1. CaMg2Bi2 (space group P-3m1), (0001) surface, 7.6 Å film: GGA-PBEsol ionization potential 3.92 eV
2. NbCuO3(11-20) surface (space group R-3c, #167), film 5.1 angstroms in thickness: AM05 ionization potential 5.61 eV
3. β-Si3N4(0001) surface (space group P6_3/m, #176), film 5.8 angstroms in thickness: PBEsol+D3(BJ) ionization potential 6.23 eV
4. InSc3YN5(010) surface (space group Imm2, #44), film 9.2 angstroms in thickness: r²SCAN ionization potential 3.88 eV